DFT results

r2SCAN run on Y-doped wurtzite AlN with Y on 16.7% of cation sites, filling adjacent (0001) planes one after another, unstrained Al40Y8N48 supercell (remark: the same calculation in r2SCAN+rVV10 missed its lab check) finished: squared thickness-mode coupling factor k_t² = 5.5 %
LDA run on w-AlN:B with B at 2.08% of cation sites, zero external stress, random alloy modelled by one Al47BN48 SQS (remark: the same calculation in r2SCAN+rVV10 missed its lab check) finished: squared thickness-mode coupling factor k_t² = 7.8 %
PBEsol run on wurtzite GaN with Ca on 16.7% of the cation sites and Hf on 16.7% of the cation sites, stress-free, one quasi-random Ga32Ca8Hf8N48 cell (remark: not checked against measurements) finished: squared thickness-mode coupling factor k_t² = 6.8 %
PBEsol run on wurtzite Al0.75Sc0.25N alloyed with Zn and Si at 2.08% and 2.08% of the cation sites, respectively, zero external stress, random alloy modelled by one Al34Sc12SiZnN48 SQS (remark: the same calculation in r2SCAN+rVV10 missed its lab check) finished: squared thickness-mode coupling factor k_t² = 16.2 %
LDA run on wurtzite Al0.67Sc0.33N with Zn on 8.33% of the cation sites and Hf on 8.33% of the cation sites, stress-free, one quasi-random Al24Sc16Hf4Zn4N48 cell (remark: the same calculation in r2SCAN+rVV10 missed its lab check; functionals disagree widely) finished: squared thickness-mode coupling factor k_t² = 47.6 %
LDA run on wurtzite GaN with Ca on 16.7% of the cation sites and Hf on 16.7% of the cation sites, (0001) film at -2% biaxial strain, one quasi-random Ga32Ca8Hf8N48 cell (remark: not checked against measurements) finished: squared thickness-mode coupling factor k_t² = 2.7 %
LDA run on wurtzite GaN with Ca on 8.33% of the cation sites and Hf on 8.33% of the cation sites, (0001) film at 0% biaxial strain, one quasi-random Ga40Ca4Hf4N48 cell (remark: not checked against measurements) finished: squared thickness-mode coupling factor k_t² = 4.0 %
HSE06 run on wurtzite AlN with Sr on 25% of the cation sites and Zr on 25% of the cation sites, stress-free, one quasi-random Al24Sr12Zr12N48 cell (remark: the same calculation in r2SCAN+rVV10 missed its lab check) finished: squared thickness-mode coupling factor k_t² = 15.0 %
LDA run on w-AlN:In with In at 33.3% of cation sites, (0001) film, biaxial strain ε = 0%, one quasi-random cation arrangement in an Al32In16N48 cell (remark: the same calculation in r2SCAN+rVV10 missed its lab check) finished: squared thickness-mode coupling factor k_t² = 5.5 %
r2SCAN run on P-doped wurtzite Al0.67Sc0.33N (8.33% anion substitution), zero external stress, random alloy modelled by one Al32Sc16P4N44 SQS (remark: the same calculation in r2SCAN+rVV10 missed its lab check) finished: squared thickness-mode coupling factor k_t² = 9.7 %
HSE06 run on wurtzite Al0.75Sc0.25N with Y on 12.5% of the cation sites, stress-free, one quasi-random Al30Sc12Y6N48 cell (remark: the same calculation in r2SCAN+rVV10 missed its lab check) finished: squared thickness-mode coupling factor k_t² = 21.1 %
HSE06 run on w-GaN:Gd with Gd at 4.17% of cation sites, zero external stress, random alloy modelled by one Ga46Gd2N48 SQS (remark: not checked against measurements) finished: squared thickness-mode coupling factor k_t² = 2.1 %
LDA run on w-AlN:Sc with Sc at 41.7% of cation sites, (0001) film, biaxial strain ε = -1%, one quasi-random cation arrangement in an Al28Sc20N48 cell (remark: the same calculation in r2SCAN+rVV10 missed its lab check; functionals disagree widely) finished: squared thickness-mode coupling factor k_t² = 29.6 %
LDA run on w-ZnO:Mg with Mg at 33.3% of cation sites, (0001) film, biaxial strain ε = -3%, one quasi-random cation arrangement in a Zn32Mg16O48 cell (remark: not checked against measurements) finished: squared thickness-mode coupling factor k_t² = 5.4 %
r²SCAN+rVV10 run on wurtzite GaN alloyed with Mg and Nb at 16.7% and 8.33% of the cation sites, respectively, zero external stress, random alloy modelled by one Ga36Mg8Nb4N48 SQS (remark: not checked against measurements) finished: squared thickness-mode coupling factor k_t² = 3.5 %
PBEsol run on wurtzite AlN with Zn on 6.25% of the cation sites and compensating vacancies on 2.08% of the N sites, zero external stress, random alloy modelled by one Al45Zn3N47 SQS (remark: the same calculation in r2SCAN+rVV10 missed its lab check) finished: squared thickness-mode coupling factor k_t² = 8.4 %
PBEsol run on wurtzite ZnO with Mg on 25% of the cation sites, with the dopants confined to every second basal plane, stress-free, Zn36Mg12O48 cell (remark: not checked against measurements) finished: squared thickness-mode coupling factor k_t² = 10.0 %
r2SCAN run on wurtzite BeO with Mg on 4.17% of the cation sites, stress-free, one quasi-random Be46Mg2O48 cell (remark: not checked against measurements) finished: squared thickness-mode coupling factor k_t² = 0.6 %
r2SCAN run on wurtzite GaN alloyed with Ca and Ti at 25% and 25% of the cation sites, respectively, zero external stress, random alloy modelled by one Ga24Ca12Ti12N48 SQS (remark: not checked against measurements) finished: squared thickness-mode coupling factor k_t² = 7.6 %
LDA run on w-AlN:Sc with Sc at 16.7% of cation sites, (0001) film, biaxial strain ε = -1%, one quasi-random cation arrangement in an Al40Sc8N48 cell (remark: the same calculation in r2SCAN+rVV10 missed its lab check) finished: squared thickness-mode coupling factor k_t² = 10.9 %
LDA run on w-AlN:In with In at 33.3% of cation sites, zero external stress, random alloy modelled by one Al32In16N48 SQS (remark: the same calculation in r2SCAN+rVV10 missed its lab check) finished: squared thickness-mode coupling factor k_t² = 5.5 %
PBEsol run on In-doped wurtzite AlN with In on 8.33% of cation sites, filling adjacent (0001) planes one after another, unstrained Al44In4N48 supercell (remark: the same calculation in r2SCAN+rVV10 missed its lab check) finished: squared thickness-mode coupling factor k_t² = 6.6 %
LDA run on Mg-doped wurtzite ZnO with Mg on 50% of cation sites, filling adjacent (0001) planes one after another, unstrained Zn24Mg24O48 supercell (remark: not checked against measurements) finished: squared thickness-mode coupling factor k_t² = 16.6 %
r2SCAN run on wurtzite GaN with compensating vacancies on 2.08% of the cation sites and compensating vacancies on 2.08% of the N sites, stress-free, Ga47N47 cell (remark: not checked against measurements) finished: squared thickness-mode coupling factor k_t² = 1.4 %